DFT results

[r2SCAN] monoclinic HfTi₅N₆ (hafnium titanium nitride) [No. 10], neutral N monovacancy (V_N) (site 3 of 4), 24-atom cell, from the pure elements: defect formation energy = 3.19 eV
[LDA] TiGeSi, slab cut parallel to the (010) plane, about 8 Å thick (on the ordered crystal's own axes), with C for the outermost Ge: electronic density of states near the Fermi level (within about 0.2 eV) = 0.525 states/eV per atom